Simulation summary

When Ir5Ni (space group P4/mmm) (-1% biaxial strain in the (110) plane) is calculated with DFT-r2SCAN (remark: without LO-TO splitting), the highest phonon wavenumber at q = 0 (without LO–TO splitting) is 265 cm^-1.
We ran rVV10 on monoclinic Sn2HgO2Cl2 (space group C2/m, No. 12) and found that its calculated lowest direct band-gap energy E_dir is 1.937 eV.
We ran PET-MAD-S 1.6 (machine-learned potential) on WC (space group Cmcm) (remark: without LO-TO splitting) and found that its highest phonon wavenumber at q = 0 (without LO–TO splitting) is 575 cm^-1.
When Ba2ScZrO6 (space group Fm-3m) is calculated with DFT-HSE06, the heat of formation is -3.1 eV/atom.
When trigonal ZrTa2Rh9 (space group P-3m1, No. 164) is calculated with BEEF-vdW, the density of electronic states g(E) within roughly 0.4 eV on either side of the Fermi level is 0.756 states/eV per atom.
When tetragonal Pt2AuZn3 (space group P4/mmm, No. 123) (at 3 GPa) is calculated with r2SCAN+SOC, the density of electronic states g(E) within roughly 0.2 eV on either side of the Fermi level is 0.257 states/eV per atom.
We ran r2SCAN+SOC on tetragonal Ta5Fe (space group P4/mmm, No. 123) and found that its total magnetic moment per atom is 0.1 μ_B/atom.
When wurtzite CdS (space group P63mc, No. 186) ([11-20] axis strained uniaxially by -1%) is calculated with RS-DDH, the calculated lowest direct band-gap energy E_dir is 2.260 eV. As measured, unstrained CdS (P63mc) has a band gap of 2.42 eV (bulk).
We ran WC on half-Heusler MgPtSb and found that its density of electronic states g(E) within roughly 0.2 eV on either side of the Fermi level is 0.419 states/eV per atom and its average electron speed at the Fermi level is 7.925 10⁵ m/s.
We ran r2SCAN+D3(BJ) on Ti3S2Se4 (space group P3m1) and found that its density of electronic states g(E) within roughly 0.2 eV on either side of the Fermi level is 0.199 states/eV per atom.
When cubic ordered KBaAs0.75P0.25 (space group P-43m, No. 215) is calculated with PBEsol+D3(BJ), the Δn (n_e − n_o) is 0.000.
When trigonal KAgSnF6 (space group P312, No. 149) is calculated with BLYP, the compression modulus is 25 GPa.
We ran DFT-HSE06 on monoclinic ordered CaSn0.5Ge0.5Te2 (space group P2/m, No. 10) (remark: without LO-TO splitting) and found that its highest phonon wavenumber at q = 0 (without LO–TO splitting) is 193 cm^-1.
When orthorhombic Zn2SiO4 (space group Cmmm, No. 65) is calculated with MACE-MPA-0 (machine-learned potential) (remark: without LO-TO splitting), the highest phonon wavenumber at q = 0 (without LO–TO splitting) is 807 cm^-1.
We ran DFT-PBEsol on tetragonal TaPd (space group P4/nmm, No. 129) ([100] axis strained uniaxially by -0.8%) and found that its average volume per atom is 16 Å³/atom.
We ran BEEF-vdW on HfNi2P2 (space group I4/mmm) and found that its lowest q = 0 optical phonon frequency ν_opt (minus sign if imaginary) is 119.2 cm^-1.
When rhombohedral LiInTe2 (space group R-3m, No. 166) is calculated with r2SCAN-L, the heat of formation is -0.6 eV/atom.
We ran r2SCANh+SOC on orthorhombic Al2Te5 (space group Cmc21, No. 36) and found that its calculated bandgap is 1.6 eV.
We ran DFT-HSE06 on trigonal LuInW2O8 (space group P-3m1, No. 164) and found that its calculated lowest direct band-gap energy E_dir is 5.270 eV.
When triclinic AgMgVSO3 (space group P1, No. 1) is calculated with DFT-r2SCAN, the G_H is 10.03 GPa, the isotropic Young's modulus in the Voigt–Reuss–Hill (VRH) scheme is 27.74 GPa, the Poisson's ratio ν_H in the Hill approximation is 0.383, the polycrystalline longitudinal sound velocity is 3.844 km/s and the polycrystalline shear wave velocity is 1.675 km/s.
When cubic Ba2ScRuO6 (space group Fm-3m, No. 225) is calculated with SevenNet-0 (machine-learned potential) (remark: not the ground state; without LO-TO splitting), the highest phonon wavenumber at q = 0 (without LO–TO splitting) is 694 cm^-1.
When tetragonal Zr2Ge (space group I4/mcm, No. 140) is calculated with PET-MAD-S 1.6 (machine-learned potential) (remark: without LO-TO splitting), the highest phonon wavenumber at q = 0 (without LO–TO splitting) is 240 cm^-1.
We ran HSEsol on ZrRhNiCu (space group Pmmm) and found that its calculated bandgap is 0.0 eV.
When BeZnGe2N4 (space group I-4) is calculated with optPBE-vdW, the electron effective mass is 0.24 mₑ.